Within rev-vdW-DF2, the band of the Si-O stretch of O bonded to Hf and Si (mixed with the Hf-O stretch of O bonded to Hf and Si; one mode per cell) at the reacting site before the step O-HfCl3* + H → O-HfCl2* + HCl (earlier: HfCl4 binds at O-H and loses Cl as HCl) on α-cristobalite SiO$_{2}$(101) slab bearing 4.9 single silanols (≡Si-OH) per square nanometer of surface (1.6 nm² surface cell) (remark: not checked against measurements) is found to have a surface-normal component of the infrared intensity per cell of 320 km/mol.

The band of the bend of SiH bonded to three Si (4 modes per cell) at the reacting site after the step SiHCl3(g) → SiHCl2* + Cl* (at two bonded surface atoms (bare Ge and bare Ge)) on otherwise hydrogen-terminated Si(110) surface (1.3 nm² surface cell) was studied in rev-vdW-DF2 (remark: not checked against measurements; the product may have lower forms), where its surface-normal component of the infrared intensity per cell equals 2.6 km/mol.